UMoB4 (space group Cmmm); PET-OMat-S (machine-learned potential); formation energy: -0.56 eV per atom
MoWFe6Si4 (space group I4/mmm); GAM; formation energy: -0.50 eV per atom
TiMo3 (space group P21/m), (010) face, 4.4 Å thick layer; PET-MAD-S 1.6 (machine-learned potential); specific surface energy: 2.76 J/m^2
3R-copper indium oxide, Nb dopant on an In site (Nb_In), sublattice concentration 1/7; PBEsol+SOC (remark: doubtful: the moment doesn't fit the electron count, so bands are partly filled on this k-mesh); total spin moment per cell: 0.882 μ_B; highest spin magnetic moment among all atomic sites: 0.621 μ_B; largest single-atom μ_orb (magnitude): 0.037 μ_B
ScPdCu (space group Cmcm); r2SCAN; average volume per atom: 16.3 A^3/atom
MnAu2Ag (space group I-4m2); PBEsol (remark: without LO-TO splitting); maximum zone-center phonon frequency (no LO-TO splitting): 182 cm^-1
Mo3Co3Al2 (space group R32), (10-10) face, 4.0 Å thick layer; HSE12s; calculated electronic band gap: 0.00 eV
Ti3WAl2 (space group P4/mmm), neutral He interstitial defect (He_i), 24 atoms/cell; PBEsol; DOS near EF (about ±0.4 eV): 0.718 states/eV per atom